formula	symmetry	theory	remark	formation energy [eV atom⁻¹]
Al<sub>3</sub>P<sub>2</sub>As	No. 156	DFT-LDA	doubtful: it includes the strain energy of another functional's geometry	-0.55
In3Sb3SeTe4S4	Cm	DFT (PBE)	doubtful: it includes the strain energy of another functional's geometry	-0.27
CuAu<sub>3</sub>Pd<sub>2</sub>SbSi<sub>3</sub>	No. 6	LAK	doubtful: it includes the strain energy of another functional's geometry	0.12
ZrTi<sub>2</sub>N<sub>3</sub> (zirconium titanium nitride)	No. 71	DFT (r2SCAN)	-	-1.89